At the transition-state theory on rev-vdW-DF2//r2SCAN+rVV10 level, the reaction C4H4N* + H2O → pyrrole + OH* at a full inhibitor layer of pyrrole (bound by pyrrole + OH* → C4H4N* + H2O; 3.3 per nm²) on a-HfO₂ with an OH site density of 6.7 sites/nm² (1.19 nm² slab cell, gas phase at 10 Pa) (remark: r2SCAN+rVV10 missed its lab check on layers' densities and losses; a higher saddle may lie on the way; one patch of a glass that a learned potential made) shows an Arrhenius activation energy referenced to the adsorbed state at 250 °C of 0.54 eV, a log10[k(250 °C)/s⁻¹] for the adsorbed precursor state reacting of 6.9, a log10(k_rev/s⁻¹) at 250 °C of 4.8 and a log10 of the reactive sticking probability at 250 °C of -1.6.
According to transition-state theory on ωB97M-V//r2SCAN+rVV10, the reaction O-H* + SiMe3Cl → O-SiMe3* + HCl (SiMe3Cl = chlorotrimethylsilane) on a-SiO₂ with an OH site density of 4.1 sites/nm² (1.45 nm² slab cell, gas phase at 10 Pa) (remark: r2SCAN+rVV10 missed its lab check on sticking probabilities; one patch of a glass that a learned potential made; the slab has a lower form) has an Arrhenius activation energy referenced to the adsorbed state at 250 °C of 1.42 eV, a log10[k(250 °C)/s⁻¹] for the adsorbed precursor state reacting of -2.4, a log10(k_rev/s⁻¹) at 250 °C of -0.8 and a log10 of the reactive sticking probability at 250 °C of -11.3.
At the transition-state theory on r2SCAN+rVV10 level, the reaction [C4H10O3P]* + Ru(tmm)(CO)3 → [C4H10O3P]Ru(tmm)(CO)2* + CO (Ru(tmm)(CO)3 = tricarbonyl(trimethylenemethane)ruthenium) at a full inhibitor layer of butylphosphonic acid (bound by BuPO3H2 → PC4H10O3* + H*; 3.8 per nm²), less one molecule per cell, on clean C54-TiSi₂(001) (1.57 nm² slab cell, gas phase at 10 Pa) (remark: not checked against measurements; an unconfirmed saddle; the slab has a lower form; with estimated vibrations) shows an Arrhenius activation energy referenced to the adsorbed state at 250 °C of 1.77 eV, a log10 of the prefactor of the reaction from the adsorbed state in s⁻¹ at 250 °C of 11.4, a log10[k(250 °C)/s⁻¹] for the adsorbed precursor state reacting of -5.6, a log10(k_rev/s⁻¹) at 250 °C of 8.1 and a log10 of the reactive sticking probability at 250 °C of -17.6.
At the transition-state theory on rev-vdW-DF2//r2SCAN+rVV10 level, the reaction RuCp2 → C10H9Ru* + H* (by C-H scission; RuCp2 = bis(cyclopentadienyl)ruthenium) at a full inhibitor layer of butanethiol (bound by BuSH → C4H9S* + ½ H2; 6.1 per nm²) on clean Cu(111) (1.48 nm² slab cell, gas phase at 10 Pa) (remark: not checked against measurements; a surface atom is drawn up, over an unknown barrier; from a constrained structure, not a true saddle; with estimated vibrations) shows an Arrhenius activation energy referenced to the adsorbed state at 250 °C of 4.38 eV, a log10[k(250 °C)/s⁻¹] for the adsorbed precursor state reacting of -29.5 and a log10 of the reactive sticking probability at 250 °C of -43.4.
According to transition-state theory on rev-vdW-DF2//r2SCAN+rVV10, the reaction SiPh(OMe)3 → C9H13O3Si* + H* (by C-H scission; SiPh(OMe)3 = trimethoxy(phenyl)silane) on clean W(110) (1.13 nm² slab cell, gas phase at 10 Pa) (remark: this method missed its lab check on sticking probabilities; crowded by its periodic images; with estimated vibrations) has an Arrhenius activation energy referenced to the adsorbed state at 250 °C of 0.77 eV, a log10[k(250 °C)/s⁻¹] for the adsorbed precursor state reacting of 5.9, a log10(k_rev/s⁻¹) at 250 °C of 4.6 and a log10 of the reactive sticking probability at 250 °C of 0.0.
At the transition-state theory on r2SCAN+rVV10 level, the reaction HfCp(NMe2)3 → C11H22HfN3* + H* (by C-H scission; HfCp(NMe2)3 = (cyclopentadienyl)tris(dimethylamido)hafnium) at a full inhibitor layer of benzaldehyde (bound by benzaldehyde → C7H5O* + ½ H2; 2.5 per nm²) on clean Ru(0001) (1.57 nm² slab cell, gas phase at 10 Pa) (remark: not checked against measurements; with estimated vibrations) shows an Arrhenius activation energy referenced to the adsorbed state at 250 °C of 1.08 eV, a log10 of the prefactor of the reaction from the adsorbed state in s⁻¹ at 250 °C of 8.4, a log10[k(250 °C)/s⁻¹] for the adsorbed precursor state reacting of -2.1 and a log10 of the reactive sticking probability at 250 °C of -12.5.
At the transition-state theory on r2SCAN+rVV10 level, the reaction Mo(NMe2)4 → Mo(NMe2)3* + NMe2* (Mo(NMe2)4 = tetrakis(dimethylamido)molybdenum) at a full inhibitor layer of acetic acid (bound by AcOH → C2H3O* + O* + ½ H2; 3.9 per nm²), less one molecule per cell, on clean Mo(110) (1.54 nm² slab cell, gas phase at 10 Pa) (remark: not checked against measurements; each molecule is taken to wait as the bound ion; the adsorbed precursor is ionized, so this holds only at about one per cell; with estimated vibrations) shows an Arrhenius activation energy referenced to the adsorbed state at 250 °C of 0.10 eV, a log10 of the prefactor of the reaction from the adsorbed state in s⁻¹ at 250 °C of 9.4, a log10[k(250 °C)/s⁻¹] for the adsorbed precursor state reacting of 8.4 and a log10 of the forward rate per site in s⁻¹ at 250 °C, ignoring the reverse reaction of 4.1.
According to transition-state theory on optB88-vdW//r2SCAN+rVV10, the reaction [C6H4N3]* + Mo(CO)6 → [C6H4N3]Mo(CO)5* + CO at a full inhibitor layer of benzotriazole (bound by benzotriazole + NH2* → C6H4N3* + NH3; 3.4 per nm²), less one molecule per cell, on amorphous Si3N4 with 4.3 NH2 and 4.3 NH per nm² (1.16 nm² cell, gas at 10 Pa) (remark: not checked against measurements; an unconfirmed saddle; its edge-sharing tetrahedra may be unusually reactive; one patch of a glass that a learned potential made; the slab has a lower form; with estimated vibrations) has an Arrhenius activation energy referenced to the adsorbed state at 250 °C of 1.31 eV, a log10[k(250 °C)/s⁻¹] for the adsorbed precursor state reacting of 0.2, a log10(k_rev/s⁻¹) at 250 °C of 9.1 and a log10 of the reactive sticking probability at 250 °C of -8.8.
At the transition-state theory on r2SCAN+rVV10 level, the reaction O-H* + MoO2Cl2 → O-MoO2Cl* + HCl at a full inhibitor layer of aniline (bound by aniline + OH* → C6H6N* + H2O; 2.7 per nm²) on amorphous TiO2 with 4.1 OH per nm² (1.46 nm² cell, gas at 10 Pa) (remark: not checked against measurements; one patch of a glass that a learned potential made; with estimated vibrations) shows an Arrhenius activation energy referenced to the adsorbed state at 400 °C of 0.55 eV, a log10 of the prefactor of the reaction from the adsorbed state in s⁻¹ at 400 °C of 13.2, a log10[k(400 °C)/s⁻¹] for the adsorbed precursor state reacting of 9.1, a log10(k_rev/s⁻¹) at 400 °C of 12.3, an Ea for desorption of the gaseous product (Arrhenius, 400 °C) of 0.45 eV and a log10 A (s⁻¹) for desorption of the gaseous product at 400 °C of 15.0.
At the transition-state theory on optB88-vdW//r2SCAN+rVV10 level, the reaction Mo(CO)6 → Mo(CO)5* + CO at a full inhibitor layer of iodoethane (bound by EtI + H* → C2H5* + HI; 4.5 per nm²), less one molecule per cell, on a-Al₂O₃ with an OH site density of 7.2 sites/nm² (1.11 nm² slab cell, gas phase at 10 Pa) (remark: not checked against measurements; an unconfirmed saddle; one patch of a glass that a learned potential made; the slab has a lower form; with estimated vibrations) shows an Arrhenius activation energy referenced to the adsorbed state at 250 °C of 1.31 eV, a log10[k(250 °C)/s⁻¹] for the adsorbed precursor state reacting of -0.5, a log10(k_rev/s⁻¹) at 250 °C of 10.4 and a log10 of the reactive sticking probability at 250 °C of -10.8.
According to transition-state theory on r2SCAN+rVV10, the reaction Si-H* + SiHCl3 → Si-Cl* + SiH2Cl2 on silicon (100) surface, 2×1 dimer reconstruction, with one hydrogen atom on each dimer atom (1.18 nm² slab cell, gas phase at 10 Pa) (remark: this method missed its lab check on sticking probabilities) has an Arrhenius activation energy referenced to the adsorbed state at 250 °C of 1.56 eV, a log10 of the prefactor of the reaction from the adsorbed state in s⁻¹ at 250 °C of 12.4, a log10[k(250 °C)/s⁻¹] for the adsorbed precursor state reacting of -2.7, a log10(k_rev/s⁻¹) at 250 °C of -2.1 and a log10 of the reactive sticking probability at 250 °C of -16.8.
At the transition-state theory on rev-vdW-DF2//r2SCAN+rVV10 level, the reaction O-H* + Mo(cht)(CO)3 → O-Mo(CO)3(cht·H)* (Mo(cht)(CO)3 = tricarbonyl(cycloheptatriene)molybdenum) on Cu₂O(100) with a bridging OH density of 5.6 nm⁻², as a model of the native oxide on Cu (1.43 nm² slab cell, gas phase at 10 Pa) (remark: this method missed its lab check on sticking probabilities; a higher saddle may lie on the way; with estimated vibrations) shows an Arrhenius activation energy referenced to the adsorbed state at 250 °C of 0.70 eV, a log10[k(250 °C)/s⁻¹] for the adsorbed precursor state reacting of 5.0, a log10(k_rev/s⁻¹) at 250 °C of 9.3 and a log10 of the forward rate per site in s⁻¹ at 250 °C, ignoring the reverse reaction of -2.5.